compound; system; theory; remark; 0 K thermochemical threshold energy [eV]
gas-phase ion-pair formation e⁻ + TeH(NHMe) → Te(NHMe)⁺ + H⁻ + e⁻; -; r2SCAN-D4//ωB97X-D3(BJ); "not checked against measurements; a ground state's spin is unsure"; 9.51
the gas-phase dissociative electron attachment e⁻ + Si(OEt)3 → Si(OEt)2⁻ + OEt; -; ωB97M-V//ωB97X-D3(BJ); "not checked against measurements; a structure keeps a stray imaginary mode"; 2.91
gas-phase DEA channel AlH(OH)2 + e⁻ → AlH(OH) + OH⁻; -; r2SCAN-D4//ωB97X-D3(BJ); not checked against measurements; 3.71
reaction IrH(CO)3(g) + e⁻ → IrH(CO)2⁻(g) + CO⁺(g) + e⁻; -; r2SCAN-D4//ωB97X-D3(BJ); not checked against measurements; 14.16
gas-phase dissociative electron attachment e⁻ + Al(EtCp)Me2 → AlMe2 + EtCp⁻; -; B2GP-PLYP-D3(BJ)//ωB97X-D3(BJ); not checked against measurements; 1.62
reaction Sb(OH)2(g) + e⁻ → Sb(OH)⁻(g) + OH(g); -; PBE0-D3(BJ)//ωB97X-D3(BJ); not checked against measurements; 2.27
reaction Co(CO)2(NO)(g) + e⁻ → Co(CO)(NO)⁻(g) + CO(g); -; PBE0-D3(BJ)//ωB97X-D3(BJ); not checked against measurements; -0.09
the gas-phase ion-pair formation e⁻ + HfF3(NMe2) → HfF2(NMe2)⁺ + F⁻ + e⁻; -; CCSD(T)//ωB97X-D3(BJ); not checked against measurements; 10.38
gas-phase dissociative ionization e⁻ + Mo(EtCp)2 → Mo(EtCp) + EtCp⁺ + 2 e⁻; -; ωB97M-V//ωB97X-D3(BJ); "not checked against measurements; a ground state's spin is unsure"; 13.48
dissociative electron capture by gaseous RhH(PF3)3 to give Rh(PF3)3 + H⁻; -; r2SCAN-D4//ωB97X-D3(BJ); not checked against measurements; 2.41
gas-phase dissociative electron attachment e⁻ + EtOH → C2H5 + OH⁻; parent molecule: ethanol; B2GP-PLYP-D3(BJ)//ωB97X-D3(BJ); not checked against measurements; 2.13
the gas-phase dissociative ionization e⁻ + SeCl(SMe) → Se(SMe)⁺ + Cl + 2 e⁻; -; r2SCAN-D4//ωB97X-D3(BJ); not checked against measurements; 10.88